| compound | symmetry | case | theory | remark | result |
|---|---|---|---|---|---|
| diamond (C) | - | substitutional silicon impurity next to a substitutional magnesium impurity (Si_C–Mg_C), charge +1, spin 1/2, about Cs symmetry, nucleus: C with 3 C at 1.52 to 1.54 Å and 1 Si at 1.82 Å, 3.0 Å from the atom with the most spin, mean of 2 alike | DD-PBE0 on HSE06 geometries | probably depends on the cell's size | ¹³C isotropic hyperfine parameter a_iso 2.19 MHz; anisotropic ¹³C HFC A_aniso (A∥ = A_iso + 2A_aniso) 2.72 MHz; ∫(ρ↑ − ρ↓) dV over the atom's Voronoi cell 0.020 electrons |
| 4H-CSi | P6_3mc | interstitial hydrogen next to beryllium incorporated on the silicon sublattice (H_i–Be_Si), 4H polytype, charge 0, spin 1/2, on the quasi-cubic site of Si, about C1 symmetry, nucleus: C with 3 Si at 1.86 to 1.87 Å and 1 Be at 1.93 Å, with the most spin | r2SCAN on HSE06 geometries | in a test radical the isotropic part was over 25% off the all-electron value | ¹³C isotropic hyperfine parameter a_iso 32.1 MHz; anisotropic ¹³C HFC A_aniso (A∥ = A_iso + 2A_aniso) 21.3 MHz |